Calculated properties

r2SCAN+rVV10 gives one K atom on free-standing graphene with a divacancy whose 4 rim atoms are each terminated by one H (at the highest point of the minimum-energy path through the sheet) (remark: the spin state depends on the k-mesh) a K magnetic moment (Hirshfeld) of 0.02 Bohr magnetons and a net magnetic moment (spin) of 1 Bohr magnetons.
r2SCAN+rVV10 gives one potassium atom on an unsupported, defect-free monolayer of 1T-HfSe2 (at the relaxed adatom position) (remark: the spin state depends on the k-mesh) a K magnetic moment (Hirshfeld) of 0.00 Bohr magnetons and a net magnetic moment (spin) of 1 Bohr magnetons.
r2SCAN+rVV10 predicts that one potassium atom on an unsupported, defect-free monolayer of 1T-SnS2 (at the highest point of the minimum-energy path through the sheet) (remark: the spin state depends on the k-mesh) has a K magnetic moment (Hirshfeld) of 0.00 Bohr magnetons and a net magnetic moment (spin) of 1 Bohr magnetons.
r2SCAN+rVV10 predicts that K single atom on a free-standing 1H-MoSe2 monolayer with a single O-for-Se substitution in the top Se layer (deposited from above, final relaxed position) (remark: the spin state depends on the k-mesh) has a K magnetic moment (Hirshfeld) of 0.00 Bohr magnetons and a net magnetic moment (spin) of 1 Bohr magnetons.